| Crystal | Space group | System | Method | Remark | ΔEf [eV/atom] |
|---|---|---|---|---|---|
| TiRu3 | Pm-3m | - | MS-PBEl | - | -0.20 |
| AsFeNi | P6̄2m, no. 189 | - | BEEF-vdW | not the ground state; doubtful | -0.11 |
| AlIrMnNb | F4̄3m, no. 216 | - | OFR2 | - | -0.58 |
| CoHfNbSi₂ | I4̄m2, no. 119 | - | MACE-MPA-0 (machine-learned potential) | - | -0.30 |
| Au₂C₃S₃ | P1̄, no. 2 | - | WC | doubtful: it includes the strain energy of another functional's geometry | 0.19 |
| AgBGeS₄ | I4̄, no. 82 | - | RPA@r²SCAN | doubtful: it includes the strain energy of another functional's geometry | -0.47 |
| CoFe₂Ni₂Pt | P4mm, no. 99 | - | PBEsol | - | -0.02 |
| Ge₂LaMnTi | I4̄m2, no. 119 | - | PBEsol | - | -0.61 |
| Ge₂Se₃ | Pnma, no. 62 | - | SevenNet-0 (machine-learned potential) | doubtful: it includes the strain energy of another functional's geometry | -0.22 |
| MoReSe₆Ti | P3m1, no. 156 | - | HSE06 | doubtful: it includes the strain energy of another functional's geometry | -0.68 |
| KBiSTe | R3m | - | r²SCAN | - | -0.81 |
| GeO₈Si₂W | P3, no. 143 | - | r²SCAN | - | -2.14 |
| Br₆CuLi₃ | R3, no. 146 | - | r²SCAN | - | -1.21 |
| Cu₃InO₆ | Cmmm, no. 65 | - | PBEsol | doubtful | -0.77 |
| AgAl₃Bi₂Se₂ | P4̄m2, no. 115 | - | r²SCAN | - | -0.29 |
| Cd2GeSe4 | Aem2 | - | PBEsol | doubtful: it relaxed to a cell whose proportions differ from the given one's by over 8% | -0.37 |
| ZrPt2S2Se4 | P3m1 | - | HSE06+D3(BJ) | doubtful: it includes the strain energy of another functional's geometry | -0.86 |
| Mn₂N₃Pb | Cmcm, no. 63 | - | PET-OMat-S (machine-learned potential) | - | 0.03 |
| ordered Ga₀.₅Al₀.₅As | Cm, no. 8 | - | LAK | doubtful: it includes the strain energy of another functional's geometry | -0.52 |
| GeSi₁₀Sn₃ | R3m, no. 160 | - | PBEsol | - | 0.11 |
| Ni₇Ti | P6̄m2, no. 187 | - | r²SCAN+rVV10 | doubtful: it includes the strain energy of another functional's geometry | -0.15 |
| PdSnSe4 | C2/m | started as C2/m | HSE06 | doubtful: it includes the strain energy of another functional's geometry | -0.35 |
| Ag₂SSe₂Sn | Cmc2₁, no. 36 | - | PBEsol | - | -0.20 |
| CoMgMn₂ | F4̄3m, no. 216 | - | MACE-MPA-0 (machine-learned potential) | not the ground state | 0.17 |